Computed values

formula & system & functional & remark & result \\
\hline
amorphous In-Ga-Zn-O (In:Ga:Zn = 1:3:6) & O atom (neighbours Ga at 1.93 Å (which has 3 O), Zn at 1.98 Å (4 O), Zn at 2.02 Å (4 O), Zn at 2.05 Å (4 O); 3.9 Å from the defect) at an O vacancy holding one H (charge -1; as H on metal; the missing O was bonded to 1 Ga and 3 Zn; nearest metals Ga at 1.8 Å, Zn at 2.0 Å, Zn at 2.0 Å, Zn at 2.6 Å and In at 3.3 Å) & LAK on r2SCAN geometries & such values missed their lab check; a learned potential made the glass; it may ionize in a larger cell; metals trap two of the electrons, and in HSE06 such forms are almost never as stable as charge +1 & electric quadrupole coupling constant C_Q of the O-17 nucleus 1.54 MHz; EFG asymmetry parameter η 0.67 \\
amorphous In-Ga-Zn-O (In:Ga:Zn = 2:1:3) & O atom (bonded to 2 In and 2 Zn; 2.84 Å from the defect) at interstitial H (charge +1; as a hydroxyl; nearest metals In at 2.5 Å, Zn at 2.6 Å, In at 2.6 Å, Zn at 2.7 Å and Zn at 2.8 Å) & r2SCAN & such values missed their lab check; a learned potential made the glass & electric quadrupole coupling constant C_Q of the O-17 nucleus -3.48 MHz; EFG asymmetry parameter η 0.28 \\
indium gallium oxide (amorphous, 3 In per 1 Ga) & O atom (bonded to 2 In and 1 Ga; 2.96 Å from the defect) at interstitial H (charge -1; as H on metal; nearest metals Ga at 1.7 Å, In at 2.3 Å, Ga at 2.9 Å, Ga at 3.2 Å and In at 3.3 Å) & r2SCAN & such values missed their lab check; a learned potential made the glass; usually not the lowest form at this charge & electric quadrupole coupling constant C_Q of the O-17 nucleus 4.95 MHz; EFG asymmetry parameter η 0.34 \\
amorphous In-Ga-Zn-O (In:Ga:Zn = 3:1:1) & O atom (bonded to 4 In; 3.97 Å from the defect) at interstitial H (charge +1; as a hydroxyl; nearest metals Ga at 2.4 Å, Zn at 2.4 Å, Zn at 2.7 Å, In at 3.0 Å and In at 3.2 Å) & LAK on r2SCAN geometries & such values missed their lab check; a learned potential made the glass & electric quadrupole coupling constant C_Q of the O-17 nucleus -1.80 MHz \\
amorphous In-Ga oxide (In:Ga = 1:5) & O atom (bonded to 3 Ga; 2.38 Å from the defect) at an O vacancy holding two H (charge 0; as two H on metals; the missing O was bonded to 3 Ga; nearest metals Ga at 1.9 Å, Ga at 1.9 Å, Ga at 2.1 Å, Ga at 3.1 Å and Ga at 3.6 Å) & HSE06 on r2SCAN geometries & such values missed their lab check; a learned potential made the glass & electric quadrupole coupling constant C_Q of the O-17 nucleus 6.21 MHz \\
amorphous In-Ga-Zn oxide (In:Ga:Zn = 2:3:1) & O atom (bonded to 3 In and 1 Zn; 3.38 Å from the defect) at an O vacancy (charge +2; the missing O was bonded to 3 In; nearest metals In at 2.2 Å, In at 2.4 Å, In at 2.7 Å, Ga at 2.8 Å and Zn at 3.3 Å) & HSE06 on r2SCAN geometries & such values missed their lab check; a learned potential made the glass & electric quadrupole coupling constant C_Q of the O-17 nucleus -2.35 MHz \\
indium zinc oxide (amorphous, 1 In per 1 Zn) & O atom (bonded to 3 In and 1 Zn at 1.93 to 2.32 Å), defect-free, quenched sample 7 & HSE06 on r2SCAN geometries & such values missed their lab check; a learned potential made the glass & electric quadrupole coupling constant C_Q of the O-17 nucleus -1.53 MHz \\
amorphous Ga-Zn oxide (Ga:Zn = 5:1) & O atom (bonded to 3 Ga; 3.24 Å from the defect) at interstitial H (charge -1; as a hydroxyl; nearest metals Ga at 2.4 Å, Ga at 2.5 Å, Ga at 2.5 Å, Ga at 2.7 Å and Ga at 2.9 Å) & LAK on r2SCAN geometries & such values missed their lab check; a learned potential made the glass; metals trap two of the electrons; includes a lasting rearrangement of the glass & electric quadrupole coupling constant C_Q of the O-17 nucleus 3.74 MHz \\